Within DFT (r2SCAN), Pt5InAs in P4/mmm is found to have a width of the hyperbolic frequency range of 0.00 eV and a mean ε2 over 800–2500 nm (interband only, no Drude term) of 37. Within hybrid DFT (HSE06), AlCr4Se8 in F-43m is found to have a theoretical VBM–CBM gap of 0.00 eV. ZnFeSi2O6 in C2/c was studied in r2SCAN+U, where its K0 equals 96 GPa. Ce2CoNi2 in C2/m was studied in DFT (r2SCAN), where its average Bader charge of Ce equals 1.01 e, its average Bader charge of Co equals -0.67 e and its average Bader charge of Ni equals -0.68 e.